DFT results

formula  symmetry  case  functional  remark  result
hafnium zirconate (HfZrO4)  #65  substitutional In on the Zr site (InZr)  DFT-r2SCAN  -  unpaired-spin count for q = 0 1; unpaired-spin count for q = -1 0.0
isolated neutral Cs–Cs atom pair  -  lowest potential curve found, separated-atom asymptote set to zero  scalar-relativistic LDA  not checked against measurements  interatomic potential at 3.75 Å -0.392 eV; interatomic potential at 4 Å -0.504 eV
amorphous 2:2:1 indium-gallium-zinc oxide  -  O atom (bonded to 1 In and 2 Ga at 1.85 to 2.11 Å), defect-free quenched configuration #4  HSE06 on r2SCAN geometries  such values missed their lab check; a learned potential made the glass  ¹⁷O NMR quadrupolar coupling parameter C_Q 3.45 MHz
a Ge dangling bond (backed by three Ge) with added F near the interface of Al2O3 on Ge(001)  -  0.3 Å into the Ge from interface 1, the upper (001) face of Ge against Al2O3  DFT-HSE06  one site in one model; shallow levels aren't counted; a lower structure may be missing; the passivant also bonds to other atoms; includes a wider rearrangement of the stack  equilibrium charge state for any Fermi level position in the Ge gap 0.00 e
amorphous In-Zn-O with In:Zn = 1:5  -  Zn atom (bonded to 4 O; 3.63 Å from the defect) at an O vacancy holding one H (charge +1; as H on metal; the missing O was bonded to 1 In and 4 Zn; nearest metals Zn at 1.8 Å, Zn at 2.2 Å, In at 2.2 Å, Zn at 2.6 Å and Zn at 2.7 Å)  DFT-r2SCAN  such values missed their lab check; a learned potential made the glass  zinc-67 quadrupolar coupling C_Q -19.2 MHz; ηQ 0.16
silicon dioxide (SiO2)  #152  α-quartz structure, uniaxial tension along [10-10], all other stress components relaxed  DFT-r2SCAN  past the peak, where the crystal may have given way  ε_trans along [-12-10] at ε_axial = +45% -2.7 %
bare (0001) surface of α-Al2O3  -  Cl atom (bonded to Al of the surface) of the adsorbed product of the step MoCl5 → MoCl4* + Cl*, 0.73 nm⁻² coverage  PBEsol ΔSCF on r2SCAN+rVV10 geometries  its lab check passed, but had no case like this; the product may have lower forms  Cl 2p3/2 XPS peak position on a binding-energy scale zeroed at the adsorbate-free surface's vacuum level and calibrated with one measured line 203.53 eV
gas-phase dissociative ionization e⁻ + GeHMeCl2 → GeMeCl2⁺ + H + 2 e⁻  -  -  ωB97M-V//ωB97X-D3(BJ)  not checked against measurements  0 K thermochemical limit for the reaction 11.04 eV